First-principles data

When platinum at a substitutional site paired with antimony at a substitutional site (Pt$_{\mathrm{Si}}$–Sb$_{\mathrm{Si}}$) in elemental silicon (Si) (charge 0, spin 1/2, about Cs symmetry, nucleus: Si with 4 Si at 2.35 to 2.37 Å, 5.94 Å from the atom with the most spin, mean of 2 alike) is calculated with HSE06, the net spin within the atom's Voronoi cell is 0.022 electrons, the s-orbital spin population in the atom's PAW sphere is 0.002 electrons, the spin-up minus spin-down p occupation in the atom's PAW sphere is 0.008 electrons and the d-orbital spin population in the atom's PAW sphere is 0.001 electrons.